Computed values

surface reaction CH2CH(C)O(ads) + O(ads) → CHCH(C)O(ads) + OH(ads) on Mo(111) by harmonic transition-state theory on optB88-vdW//rev-vdW-DF2 (remark: the same calculation in rev-vdW-DF2 missed its lab check on barriers) => log10 of the forward rate constant in s⁻¹ (200 °C, per site at unit coverages) -2.7, log10 of the forward rate constant in s⁻¹ (300 °C, per site at unit coverages) 0.0, log10 of the forward rate constant in s⁻¹ (400 °C, per site at unit coverages) 2.0, log10 of the backward rate constant in s⁻¹ (300 °C, per site at unit coverages) 1.9
the reaction RuCp2* → Ru(Cp)* + (Cp)* on Ru(0001) precovered with 10.1 O per nm², 1.59 nm² cell by harmonic transition-state theory on optB88-vdW//rev-vdW-DF2 (remark: the same calculation in rev-vdW-DF2 missed its lab check on clean surfaces' barriers; includes a transfer of charge that depends on the cell, and is probably overstated; DFT didn't follow the whole path; may be too fast, as any rise to the separated fragments isn't counted) => log10 of the forward rate constant in s⁻¹ (200 °C) -6.0, log10 of the forward rate constant in s⁻¹ (300 °C) -2.7, log10 of the forward rate constant in s⁻¹ (400 °C) -0.4
the reaction Al(Me-amd)(CH3)2* → Al(CH3)2* + Me-amd* on Rh(111), Me-amd: N,N'-dimethylacetamidinate by harmonic transition-state theory on optB88-vdW//rev-vdW-DF2 (remark: the same calculation in rev-vdW-DF2 missed its lab check on barriers) => log10 of the forward rate constant in s⁻¹ (200 °C) 10.1, log10 of the forward rate constant in s⁻¹ (300 °C) 10.7, log10 of the forward rate constant in s⁻¹ (400 °C) 11.2, log10 of the backward rate constant in s⁻¹ (300 °C, per site at unit coverages) 9.6, log10 of the reaction probability per collision from the gas (300 °C) 0.0
the reaction acac* → CH3C(CH)O* + CH3CO* on Ir(211), acac: acetylacetonate by harmonic transition-state theory on optB88-vdW//rev-vdW-DF2 (remark: the same calculation in rev-vdW-DF2 missed its lab check on barriers) => log10 of the forward rate constant in s⁻¹ (200 °C) 6.7, log10 of the forward rate constant in s⁻¹ (300 °C) 7.8, log10 of the forward rate constant in s⁻¹ (400 °C) 8.6, log10 of the backward rate constant in s⁻¹ (300 °C, per site at unit coverages) 1.5